Nd₂O₂Se (space group P3̄m1) by r2SCAN meta-GGA -> vibrational free energy (50 K) 44 meV/atom, vibrational free energy (100 K) 41 meV/atom, vibrational free energy (200 K) 26 meV/atom, vibrational free energy (298 K) 2 meV/atom, vibrational free energy (600 K) -112 meV/atom, vibrational free energy (1000 K) -322 meV/atom
calcium ruthenium arsenide (CaRu₂As₂) (space group I4/mmm) by r2SCAN meta-GGA -> vibrational free energy (50 K) 33 meV/atom, vibrational free energy (100 K) 30 meV/atom, vibrational free energy (200 K) 14 meV/atom, vibrational free energy (298 K) -14 meV/atom, vibrational free energy (600 K) -141 meV/atom, vibrational free energy (1000 K) -368 meV/atom